Computed values

| crystal | space group | system | method | lowest optical phonon at the zone centre (negative if imaginary) [cm⁻¹] |
|---|---|---|---|---|
| Y$_4$Au$_3$Li | P4/mmm, no. 123 | +2.4% biaxial strain in the (001) plane | HSEsol | 36.56 |
| MgSc$_2$GeO$_6$ | P$\bar{3}$m1, no. 164 | +0.8% biaxial strain in the (0001) plane | LDA+SOC | 60.57 |